Compound; Symmetry; Method; Bulk modulus [GPa]
MnMoSc2; P4mm; PET-OMat-S (machine-learned potential); 83
ordered Ga0.75Al0.25P0.5Sb0.125As0.375; Cm; PET-OMat-S (machine-learned potential); 65
C2Hf4InZn; P-6m2; DFT (PBEsol); 135
AuCuV10; C2/m; r2SCAN meta-GGA; 193
CoMnS4V; Cm; PET-OMat-S (machine-learned potential); 99
W2Sn2Te5S3; P1; r2SCAN+rVV10; 26
Ag3K2O6Rb; P2/m; DFT (PBEsol); 50
ordered Sr1.5Ca0.5RhAgN; Fmmm; DFT (PBEsol); 74